Simulation summary

Zr5Au4In [P4/mmm] / DFT (r2SCAN) / spectral extent of optical hyperbolicity 0.00 eV / average imaginary part of the interband relative permittivity (800–2500 nm) 34